Calculated properties

Q: What does SCAN+rVV10 give for Cs₄NiO₄ (space group #12) (remark: doubtful: it includes the strain energy of another functional's geometry)?
A: The formation energy is -1.30 eV per atom.

Q: What does r2SCAN give for Hf₂RuPdP₂ (space group #115)?
A: The formation energy is -0.87 eV per atom.

Task: estimate the MACE-MPA-0 (machine-learned potential) result for InYSe2 (space group C2/c).
Answer: formation energy -1.09 eV per atom

Task: estimate the HSE06 result for TaSn₂S₂Se₄ (space group #156) (remark: doubtful: it includes the strain energy of another functional's geometry).
Answer: formation energy -0.53 eV per atom

Q: What does r²SCAN+SOC give for Sc3In5 (space group Cmmm)?
A: The formation energy is -0.48 eV per atom.

Task: estimate the PBEsol result for Mn₃Ni₂Cu (space group #156).
Answer: formation energy 0.04 eV per atom

Q: What does r²SCAN+D4 give for HgGaSSe (space group #186) (remark: doubtful: it includes the strain energy of another functional's geometry)?
A: The formation energy is -0.27 eV per atom.

Task: estimate the rev-vdW-DF2 result for Ni₃Se₄ (space group #166).
Answer: formation energy -0.26 eV per atom